Calculated properties

| Crystal | Case | Functional | Remark | ⁷¹Ga quadrupolar coupling constant C_Q [MHz] | Electric field gradient asymmetry parameter |
|---|---|---|---|---|---|
| amorphous Ga2O3 | Ga atom (bonded to 4 O; 2.76 Å from the defect) at interstitial H (charge -1; as H on metal; nearest metals Ga at 1.6 Å, Ga at 1.8 Å, Ga at 2.8 Å, Ga at 2.9 Å and Ga at 3.0 Å) | r2SCAN meta-GGA | such values missed their lab check; a learned potential made the glass; usually not the lowest form at this charge | -23.8 | 0.58 |